## wurtzite AlP
PBE+D3 results
volume: 21 Å³ per atom

## ordered BeSe₀.₅S₀.₅ (space group P4̄m2, tetragonal)
PBE+D3 results
volume: 15 Å³ per atom

## NbTaK₂O₆ (space group P4mm, tetragonal)
MACE-MPA-0 (machine-learned potential) results
volume: 13 Å³ per atom

## TiZrHf₂O₈ (space group I4̄, tetragonal)
DFT-PBEsol results
volume: 11 Å³ per atom

## NbNiSi (space group F-43m)
MACE-MPA-0 (machine-learned potential) results
volume: 15 Å³ per atom

## InAu (space group P4/mmm, tetragonal)
DFT-PBE results
volume: 21 Å³ per atom

## ordered Hg₀.₂₅Zn₀.₇₅Te (space group Cm, monoclinic)
DFT-PBEsol results
volume: 30 Å³ per atom

## Sc2InGaAl2N6 (space group Amm2)
DFT-PBE results
volume: 11 Å³ per atom